Computed values

According to mBEEF, SrHOBr (P63mc) (in the SrHOCl lattice) has an electron effective mass of 0.39 m₀. According to r2SCAN, LiSnNO (Pmmn) has an electron effective mass of 0.27 m₀. At the vdW-DF2 level, ZnN6 (C2) (remark: doubtful) shows an electron effective mass of 1.50 m₀. At the r2SCAN level, Sr3MoO6 (P21/c) (-1% (100) biaxial strain) shows an electron effective mass of 1.07 m₀. According to PBEsol+D3, C6N6O3 (P21) (+0.75% (001) biaxial strain) (remark: doubtful: the cell may not be fully relaxed) has an electron effective mass of 2.85 m₀. According to r2SCAN, Ag2InBr5 (Cmcm) has an electron effective mass of 0.38 m₀. According to r2SCAN+D4, C16H15 (P-1) (remark: doubtful: the cell isn't fully relaxed) has an electron effective mass of 1.93 m₀. According to rev-vdW-DF2, ZrSn2PtS8 (P3m1) (+3% uniaxial strain along [1-100]) (remark: doubtful) has an electron effective mass of 0.61 m₀. According to HSE06, HP3-silicon disulfide has an electron effective mass of 0.51 m₀. According to OFR2, C15H7Cl2N4O2 (P21/c) (at 2 GPa) has an electron effective mass of 0.75 m₀. According to PBEsol, MgZn2Hg2Te5 (Cm) has an electron effective mass of 0.05 m₀. According to rVV10, XeC2O4F2 (C2/m) (under biaxial strain of -4.5% in the (100) plane, other dimensions fixed) has an electron effective mass of 2.13 m₀.